According to r2SCAN+rVV10, BaAu₂F₁₂ (P-4m2) has an E_f of -1.72 eV per atom.
At the r²SCAN level, Sr₅Ge₃ (I4/mcm) shows an avg. Bader vol. (Sr) of 23.6 Å³ and an avg. Bader vol. (Ge) of 48.3 Å³.